First-principles data

r²SCAN+rVV10 predicts that ZB BeO containing 41.7% magnesium (cation basis) (σ = 0, single SQS configuration, Be₂₈Mg₂₀O₄₈) has a mean atomic charge of Be from Bader analysis of 1.76 e, a mean atomic charge of Mg from Bader analysis of 1.72 e and a mean atomic charge of O from Bader analysis of -1.74 e.